First-principles data

Compound & System & Method & Remark & Result \\
\hline
Be and Si co-doped wurtzite GaN (8.33% and 8.33% of cation sites, respectively) & zero pressure, one Ga40Be4Si4N48 SQS & hybrid DFT (HSE06) & this method missed its lab check & calculated band gap (counting any defect levels) 3.31 eV \\
reaction RhH(PF3)4(g) + SiH2Cl2(g) → RhSi(s) + 4 PF3(g) + 1/2 H2(g) + 2 HCl(g) & - & RPBE//rev-vdW-DF2 & this method missed its lab check, putting depositions too far uphill & electronic contribution to the reaction energy 1.38 eV; free energy change of the reaction at 200 °C, 1 bar of each gas -2.01 eV; free energy change of the reaction at 300 °C, 1 bar of each gas -2.65 eV; free energy change of the reaction at 400 °C, 1 bar of each gas -3.28 eV \\